t-zirconium dioxide, Li_Zr
functional: HSE
remark: this charge state isn't settled
nearest-neighbor Li-O distance (charge state +3): 1.80 angstrom
Li displacement from the ideal lattice site, charge state +3: 0.71 angstrom

the reaction Cu(CF3C(O)CC(CF3)O)(vtms)* → Cu(vtms)* + CF3C(O)CC(CF3)O* on Al-terminated θ-CuAl2(001), vtms: vinyltrimethylsilane, SiC5H12
functional: rev-vdW-DF2
Cu–O distance in the transition state, breaking bond: 2.86 angstrom
magnitude of the imaginary vibrational wavenumber at the saddle point, slab kept rigid: 64 1/cm
net adsorbate charge at the transition state from Bader analysis: -4.47 e
ZPE correction to the forward barrier: -0.02 eV

Si-for-C substitution in the near-interface region of SiO2 on polar-oriented 4H-SiC, 3.0 Å into the 4H-SiC from interface 2, the C face, (000-1), of 4H-SiC against SiO2, at a site bonded to 4 Si
functional: r²SCAN
remark: one site in one model; shallow levels aren't counted
most stable defect charge state at the valence-band edge of 4H-SiC: 1 e
stable charge state at the CBM of 4H-SiC: 0.00 e

the aqueous reaction NH2OH + SiF2(OH)(OSiH3) → SiF2(OH)(ONH2) + SiH3(OH), undissociated molecules at 1 mol/L in pure water, no explicit solvent
functional: ωB97M-V/C-PCM//B3LYP-D4
remark: checked against only a few measurements
Gibbs free energy of reaction at 25 °C: 23.7 kJ/mol

BN (F-43m), interstitial Al
functional: r²SCAN
remark: the guest may have taken a host atom's site; may be far off, from a poor partition
QTAIM charge of the Al atom with the defect in the +3 charge state: 2.52 e
QTAIM charge of the Al atom with the defect in the +1 charge state: 2.51 e
QTAIM charge of the Al atom with the defect in the 0 charge state: 2.50 e
QTAIM charge of the Al atom with the defect in the -1 charge state: 2.50 e

Langmuir–Hinshelwood step cyclo[C(CH2CH2)CH(O)CHCHCHCH](a) + O(a) → cyclo[C(CH2CH)CH(O)CHCHCHCH](a) + OH(a) over Ru(10-11)
functional: rev-vdW-DF2
remark: this method missed its lab check
transition-state energy relative to the separately adsorbed reactants: 1.26 eV

clean amorphous InGaZnO4 surface, surface Ga atom (bonded to 3 O, and to N of the adsorbate; 1.8 Å below the adsorbate-free surface's top heavy atom) beside reacted Ta(NMe2)5 (split into C8H24N4Ta (on Ga and O) and C2H6N (on Ga)), coverage 0.86 per nm²
functional: PBEsol ΔSCF on r2SCAN+rVV10 geometries
remark: its lab check passed, but had no case like this; one small patch, and a learned potential made the glass; its calibration, in a metal, may not carry over; other products may be lower
Ga 2p3/2 core-level binding energy (CLBE, from the surface's pre-adsorption vacuum level, aligned to one measured peak): 1122.48 eV

the first transition state in the aqueous cleavage of the Ga-As bond of Ga(OH)2(H2O)-AsH2 (a cluster model of GaAs) by acid hydrolysis with H3O⁺, no further explicit waters, etchant at 1 mol/L, hydrolysis; at this point: H transfer
functional: ωB97M-V/SMD//B3LYP-D4
WBI(Ga–As_leaving): 0.84
IAO-derived charge of the gallium center: 1.16 e
IAO atomic charge on the departing As atom: 0.09 e

interstitial O2 molecule in amorphous In-Ga-Zn oxide (In:Ga:Zn = 3:1:1), at a site beside a void where it rests at charge 0 as a triplet O2 molecule, with O bonded to no metal, and O bonded to In at 2.61 Å, Fermi level at the conduction band minimum, against O2 gas
functional: r²SCAN
remark: a learned potential made the glass; not checked against measurements, and a related check on crystals missed; without dispersion; one site in one model
formation energy in charge state 0: 0.82 eV
formation energy in charge state -2: 0.84 eV

gaseous MoCpCl2⁺, cation of: dichloro(cyclopentadienyl)molybdenum
functional: ωB97M-V//ωB97X-D3(BJ)
ground-state multiplicity: 3

clean (101) facet of anatase-phase TiO2, ordered monolayer of the carboxylic acid C9H18O2 (R-COOH → RCOO* + H*, R = octyl, H* on a surface anion), 5.17 molecules per nm², 2 per cell
functional: rev-vdW-DF2
remark: this kind of calculation missed its lab check
monolayer thickness (top atom of the uncoated surface to top atom of the molecules, excluding H): 12.2 angstrom

formation of C2H4* and H* from C2H5* on the Mo/N-terminated β-Mo2N(001) slab
functional: optB88-vdW//rev-vdW-DF2
remark: not checked against measurements
reaction energy for separately adsorbed reactants and products: -0.22 eV